First-principles data

When AgCuCdSnSeS3 (space group P1) (+1.5% biaxial strain in the (010) plane) is calculated with DFT-LDA, the strain-induced change in total energy is 2.236 meV per atom and the average in-plane stress (tensile positive) is 1.070 GPa.
When In2Ga2AlN5 (space group I-4m2) is calculated with PET-OMat-S (machine-learned potential), the G_VRH is 82.11 GPa, the polycrystalline Young's modulus (Hill) is 208.1 GPa, the elastic constant C11 is 282.6 GPa, the elastic constant C12 is 45.54 GPa, the elastic constant C13 is 116.7 GPa and the elastic constant C33 is 215.8 GPa.
We ran r2SCAN meta-GGA on CsRbLi4Bi2 (space group Pmm2) (remark: doubtful) and found that its orientationally averaged effective hole mass (harmonic average) is 0.269 mₑ.
When ordered AlP0.2As0.8 (space group Imm2) is calculated with r2SCAN meta-GGA, the frequency of the lowest Γ-point optical mode (negative values denote imaginary frequencies) is 81.60 cm-1, the average lattice thermal conductivity at 300 K is 51.89 W m⁻¹ K⁻¹ and the directionally averaged lattice thermal conductivity at 300 K without isotope scattering is 51.89 W m⁻¹ K⁻¹.
We ran GGA-PBEsol on CsRbK2OI2 (space group I4mm) and found that its calculated E_gap is 1.45 eV.
When Au2Ag5 (space group C2/m) is calculated with HSEsol+SOC, the volume is 16.8 Å3/atom.
When Cu3TaSe3Te (space group R3m) is calculated with r²SCAN+D3(BJ) (remark: doubtful: it includes the strain energy of another functional's geometry), the formation energy is -0.48 eV/atom.
We ran r2SCAN meta-GGA on TlTaF6 (space group Fm-3m) and found that its formation energy is -3.18 eV/atom.
When MgZn4S3Te2 (space group Cm) is calculated with r2SCAN meta-GGA, the formation energy is -0.90 eV/atom.
We ran r2SCAN meta-GGA on hcp Mn (space group P6_3/mmc) and found that its elastic constant C13 is 183.1 GPa, its elastic constant C33 is 554.6 GPa, its elastic constant C44 is 107.8 GPa, its Hill-averaged Poisson ratio is 0.343, its longitudinal sound speed in the polycrystalline material is 7.209 km/s and its polycrystalline transverse sound velocity is 3.525 km/s. In experiments on Mn (A12, I-43m), the Poisson's ratio is 0.236 and the transverse speed of sound is 3280 m/s, or 3.28 km/s. In experiments on Mn (α, I-43m), the longitudinal speed of sound is 5560 m/s (293 K).
When MnHfF6 (space group R-3) is calculated with r²SCAN+rVV10 (remark: doubtful: it relaxed to a cell whose proportions differ from the given one's by over 8%), the orientationally averaged effective hole mass (harmonic average) is 2.820 mₑ and the largest local magnetic moment (spin contribution) is 4.434 Bohr magnetons.
We ran HSE06 hybrid DFT on Li3SeO4F (space group P-43m) and found that its calculated lowest direct bandgap is 6.695 eV.
We ran Tersoff (force field) on ordered Ge0.3Si0.7 (space group Imm2) (+1% uniaxial strain along [010], other dimensions held) and found that its strain-induced change in total energy is 1.106 meV per atom and its uniaxial stress σ (positive in tension) is 1.704 GPa.
When Cs2Au2ZrS3Se (space group P1) is calculated with HSE06 hybrid DFT, the calculated lowest direct bandgap is 2.514 eV.
We ran PET-OMat-S (machine-learned potential) on NbIrCo (space group P6_3/mmc) (+1.2% uniaxial strain along [11-20]) and found that its strain-induced change in total energy is 1.992 meV per atom and its uniaxial stress σ (positive in tension) is 3.747 GPa.
When LiHfPtAl (space group F-43m) is calculated with GGA-PBEsol, the orientationally averaged effective hole mass (harmonic average) is 0.797 mₑ, the G_VRH is 85.02 GPa, the polycrystalline Young's modulus (Hill) is 214.2 GPa, the elastic constant C11 is 219.9 GPa and the elastic constant C12 is 112.9 GPa.
We ran TASK on RbInMo2O8 (space group P-3m1) and found that its calculated E_gap is 5.27 eV.
We ran SevenNet-0 (machine-learned potential) on Zn2BiSbO6 (space group R-3) (remark: without LO-TO splitting) and found that its ω_max(Γ) is 612 cm-1.
We ran GGA-PBEsol on In3As2N (space group I-4m2) (remark: without LO-TO splitting) and found that its ω_max(Γ) is 381 cm-1.
We ran HSE06 hybrid DFT on A15 Mo3Sn and found that its density of states within about 0.4 eV of the Fermi energy is 0.424 states/eV per atom.
When Sr6SeTe3S2 (space group C2) (on the lattice of Ca6SeTe3S2) is calculated with HSE06 hybrid DFT, the calculated lowest direct bandgap is 2.555 eV.
We ran rev-vdW-DF2 on MgYScIn (space group F-43m) and found that its formation energy is -0.32 eV/atom.
When HfPdZnSi2 (space group I-4m2) is calculated with PET-OMat-S (machine-learned potential), the G_VRH is 50.78 GPa, the polycrystalline Young's modulus (Hill) is 136.5 GPa, the elastic constant C11 is 202.5 GPa, the elastic constant C12 is 119.8 GPa, the elastic constant C13 is 112.5 GPa and the elastic constant C33 is 215.0 GPa.
We ran r2SCAN meta-GGA on Ba2CrSbO6 (space group Fm-3m) (+0.75% biaxial strain in the (111) plane) and found that its magnetization M is 0.30 μB per atom.
When Y2Fe2CSi2 (space group C2/m) (at 3 GPa) is calculated with PET-OMat-S (machine-learned potential) (remark: without LO-TO splitting), the ω_max(Γ) is 875 cm-1.
We ran GGA-PBEsol on Zr2CO (space group R-3m) and found that its formation energy is -1.90 eV/atom.
When HfAgZn2 (space group Immm) is calculated with r2SCAN meta-GGA, the volume is 16.3 Å3/atom.
We ran BLYP on AlAsO4 (space group F-43m) and found that its frequency of the lowest Γ-point optical mode (negative values denote imaginary frequencies) is -113.3 cm-1.
We ran HISS on ZrNiCuAl (space group F-43m) and found that its density of states within about 0.2 eV of the Fermi energy is 0.262 states/eV per atom and its average Fermi velocity is 5.652 10⁵ m/s.
When ScCuRhSi2 (space group I-4m2) is calculated with GGA-PBEsol (remark: without LO-TO splitting), the ω_max(Γ) is 499 cm-1.
When ZrGe (space group Cmcm) (+3% biaxial strain in the (001) plane) is calculated with SCAN, the density of states within about 0.2 eV of the Fermi energy is 0.335 states/eV per atom, the average Fermi velocity is 4.488 10⁵ m/s, the strain-induced change in total energy is 22.38 meV per atom and the average in-plane stress (tensile positive) is 6.156 GPa.
When SiGa (space group Amm2) is calculated with r2SCAN meta-GGA, the volume is 16.6 Å3/atom.